{"formula": "β-Si3N4(0001) with NH2 at 6.0 × 10¹⁴ cm⁻² and NH at 6.0 × 10¹⁴ cm⁻²", "case": "reaction N-Si(SiCl3)(NH2)2* + NH3 → N-Si(NH2)3* + SiHCl3 (co-reactant's ligand exchange; following N-H* + Si2Cl6 → N-Si(SiCl3)Cl2* + HCl and then N-Si(SiCl3)Cl2* + NH3 → N-Si(SiCl3)Cl(NH2)* + HCl and then N-Si(SiCl3)Cl(NH2)* + NH3 → N-Si(SiCl3)(NH2)2* + HCl; the grafted Si is bonded to one NH of the surface; SiCl3 = trichlorosilyl), 1.50 nm² cell", "xc": "HSE06-D3(BJ)//r²SCAN+rVV10", "remark": "not checked against measurements", "E_ads before reaction (negative = bound) [eV]": -0.42, "overall reaction energy ΔE (isolated reactants → isolated products) [eV]": -0.15, "reaction energy ΔE from non-interacting reactants to adsorbed products, desorption not included [eV]": -0.87, "E_des of the gas-phase product [eV]": 0.72}
{"formula": "adsorbed CH3CH2OH on Ir(111) with preadsorbed CH2CHCH2 at 2.9 per nm²", "case": "1.03 nm² cell", "xc": "rev-vdW-DF2", "max. C-H bond length (adsorbate) [Å]": 1.11, "adsorbate C–C bond length [Å]": 1.52, "C–O bond distance in the adsorbate [Å]": 1.43, "O–H bond distance in the adsorbate [Å]": 0.99}
{"formula": "HfN", "sg": "#225", "case": "Zr diffusing by the vacancy mechanism, on Hf's site, paired with a vacancy of Hf", "xc": "r²SCAN", "Bader charge on Zr at the saddle point [e]": 1.87, "transition-state zirconium magnetic moment [μ_B]": 0, "saddle-point relaxation volume [Å^3]": 4.4, "shortest Zr-N interatomic distance at the saddle point [Å]": 2.02}
{"formula": "phosphorus interstitial in amorphous Ru72B28", "case": "relaxed from the largest voids, mean over sites", "xc": "r²SCAN", "remark": "a learned potential made the glass", "electrons lost by P at the lowest-barrier hop's transition state (Bader analysis) [e]": -0.05, "Bader volume of P at the saddle point of the lowest-barrier hop [Å^3]": 11.6, "on-site magnetic moment of phosphorus at the saddle point of the lowest-activation-energy hop [μ_B]": 0, "P nearest-neighbor distance in the transition state of the easiest hop [Å]": 2.14}
{"formula": "the reaction SiH3Cl* → SiH3* + Cl* on Si-terminated tetragonal MoSi2(112) precovered with 6.5 Br per nm²", "case": "1.24 nm² cell", "xc": "harmonic transition-state theory on RPBE//rev-vdW-DF2", "remark": "the layer has a lower arrangement that the search missed; the barrier may be too high, as the path starts above the reactants' lowest state; the surface itself rearranges; the layer rearranges into a higher form than its reference, and a lower one may exist", "log10 of the reactive sticking probability at 300 °C, assuming no blocking by the layer": -30.8}
{"formula": "a-SiO2 (4.1 OH/nm²)", "case": "band of the Si-O stretch of OH bonded to Ru and Si (one mode per cell) at the reacting site before the step O-H* + O-Ru(EtCp)* → (O)2Ru* + EtCpH (earlier: Ru(EtCp)(dmpd) binds at O-H and loses dmpd as Hdmpd; dmpd = 2,4-dimethylpentadienyl), 1.5 nm² cell", "xc": "rev-vdW-DF2", "remark": "such values missed their lab check in r2SCAN+rVV10; one small patch, and a learned potential made the glass", "wave number (harmonic) [cm-1]": 843}
{"formula": "β-Ga2O3", "sg": "C2/m", "case": "Ca on Ga's site next to interstitial Ga, charge +1, spin 1/2, on the Ga site with 6 O at a mean 2.00 Å, about C1 symmetry, nucleus: Ca with 6 O at 2.16 to 2.30 Å, part of the defect, 5.9 Å from the atom with the most spin", "xc": "r²SCAN on HSE06 geometries", "remark": "this charge is never the stable one", "quadrupole coupling constant e²qQ/h of ⁴³Ca [MHz]": -3.11, "local spin population from Voronoi analysis [electrons]": 0.000}
{"formula": "TiSi2", "sg": "#70", "case": "random substitution of silicon by sulfur, 2.9 per 100 lattice sites, or 4% of the Si sites", "xc": "GGA-PBEsol", "root-mean-square displacement of atoms from their ideal lattice positions [Å]": 0.05, "ε_max, largest principal strain against the volume-matched perfect crystal, in any cell, ±2 pp [%]": 0.2}
{"formula": "interstitial H in amorphous In-Si-Zn-O with an In:Si:Zn atomic ratio of 3:1:2", "case": "145-atom sample no. 4", "xc": "DD-PBE0 + transition-state theory with r²SCAN prefactors", "remark": "a learned potential made the glass; the activation energy is too high, to judge by measurements on In-Ga-Zn oxides", "activation energy of the defect's diffusivity at charge +1, 100 to 400 °C [eV]": 1.10, "lg(D0 / cm² s⁻¹), charge state +1, Arrhenius fit over 100–400 °C": -1.6}
{"formula": "gaseous Ta(NtBu)(NMe2)3", "case": "name: (tert-butylimido)tris(dimethylamido)tantalum", "xc": "G0W0@ωB97X-D3(BJ)//ωB97X-D3(BJ)", "remark": "not checked against measurements", "EB of occupied level 13 (numbered from the HOMO, degenerate levels grouped) [eV]": 14.9, "EB of occupied level 14 (numbered from the HOMO, degenerate levels grouped) [eV]": 15.1, "EB of occupied level 15 (numbered from the HOMO, degenerate levels grouped) [eV]": 15.3, "EB of occupied level 16 (numbered from the HOMO, degenerate levels grouped) [eV]": 16.0, "EB of occupied level 17 (numbered from the HOMO, degenerate levels grouped) [eV]": 17.2, "EB of occupied level 18 (numbered from the HOMO, degenerate levels grouped) [eV]": 19.7}
{"formula": "a shorted capacitor of polar (Pca21) Hf0.5Zr0.5O2 (001) between Ta-ended TaN(111) electrodes", "case": "8 cation planes thick, ordered alloy, rock-salt TaN strained to fit the film, abrupt single-domain model, polarization counted from cubic fluorite, with 1/2 O removed and 1/2 N added for each outermost cation at its top interface, polarized toward the top interface", "xc": "PBEsol with a finer k-mesh on r²SCAN+rVV10 geometries", "remark": "the same calculation in HSE06 missed its lab check; an electrode reconstructed; a band edge is near the Fermi level in r2SCAN+rVV10, so carriers may spill into the film; electrons in the film probably pin an interface's barrier", "electron barrier Φe at the interface with negative bound polarization charge [eV]": 0.76, "Schottky barrier for electrons ΦBn (P toward the contact) [eV]": 0.19, "Schottky barrier for holes ΦBp (P away from the contact) [eV]": 3.27, "hole SBH at the interface on the head side of the polarization vector [eV]": 3.84}
{"formula": "a shorted capacitor of wurtzite Al0.86Sc0.14N (0001) between Ta(111) electrodes", "case": "8 cation planes thick, ordered alloy with zigzag chains of the rarer cation, bcc Ta strained to fit the film, abrupt single-domain model, planes counted from the interface that the polarization points away from", "xc": "r²SCAN+rVV10", "remark": "not checked against measurements; an electrode reconstructed", "average Bader charge of the cations in cation plane 1 [e]": 2.31, "average Bader charge of the cations in cation plane 2 [e]": 2.32, "average Bader charge of the cations in cation plane 3 [e]": 2.32, "average Bader charge of the cations in cation plane 4 [e]": 2.32, "average Bader charge of the cations in cation plane 5 [e]": 2.32, "average Bader charge of the cations in cation plane 6 [e]": 2.32}